DFT results

According to r²SCAN+rVV10, hydroxylated m-ZrO2(001) (7.5 bridging OH/nm²) after adsorption of 7.5 HF/nm² (in-plane supercell area: 1.07 nm2) (remark: a rebuilt layer, which a real surface needn't reach; from a provisional projection) has an initial-state average ICOHP of the back bonds to Zr left unbroken, for surface O that gains 1 added H neighbors of -5.42 eV and an average O-Zr back-bond ICOHP after surface modification (unbroken bonds, surface O with 1 added H) of -3.33 eV.
At the r²SCAN+rVV10 level, the removal of one surface atom as InCl3(g) on bare In0.5Ga0.5As(110) following chlorine adsorption, 16.5 × 10¹⁴ cm⁻² Cl added (in-plane supercell area: 1.46 nm2) (remark: not checked against measurements; a rebuilt layer, which a real surface needn't reach; an upper bound; the alloy is an ordered stand-in) shows a lowest-energy removal cost among the sites examined, any ligands taken off the surface of 1.83 eV.
At the PBEsol on HSE06 geometries level, a Si dangling bond (backed by three C) with added F (charge 0; at the interface at the Si face (0001) of 4H-SiC; nearest its centre are F at 0.8 Å, Si at 0.8 Å and C at 2.2 Å) in a stack of nitrided SiO2 on the polar faces of 4H-SiC (remark: atoms' shifts narrowly missed their lab check; one small model of the interface) shows a defect-induced initial-state Si 2p core-level shift for one atom 0.8 Å from the defect center of 0.66 eV, a defect-induced initial-state C 1s core-level shift for one atom 2.2 Å from the defect center of 0.01 eV, a defect-induced ΔEB(C 1s) (initial state, averaged over 2 atoms 2.3 Å from the defect center) of 0.04 eV, a defect-induced initial-state N 1s core-level shift for one atom 3.0 Å from the defect center of -0.07 eV, a defect-induced ΔEB(Si 2p) (initial state, averaged over 6 atoms 3.2 Å from the defect center) of 0.02 eV and a defect-induced ΔEB(O 1s) (initial state, averaged over 2 atoms 3.2 Å from the defect center) of -0.03 eV.
According to r2SCAN, the complex formed by aluminum-site zinc and aluminum-site germanium in wurtzite AlN (space group No. 186) (lowest-energy configuration for each charge state) (remark: the pair may not be bound; not checked against measurements) has a (−2/0) transition level above the valence band of 4.56 eV, a pressure coefficient of the (0/-2) transition level relative to the valence band maximum of 29 meV/GPa and a shift per unit pressure of the (0/-2) trap depth measured from the conduction band edge, EC − ET of 13 meV/GPa.